DFT results

1. monoclinic N5U3 (P21/c, No. 14): r²SCAN mass per unit volume 11.32 g cm⁻³, energy above the convex hull of competing phases -10 meV atom⁻¹, atomization energy per atom 6.72 eV atom⁻¹
2. hexagonal NbNi2Si (P63/mmc, No. 194): r²SCAN mass per unit volume 7.92 g cm⁻³, energy above the convex hull of competing phases 92 meV atom⁻¹, atomization energy per atom 5.64 eV atom⁻¹, electronic density of states at the Fermi level N(EF) 0.56 per eV per atom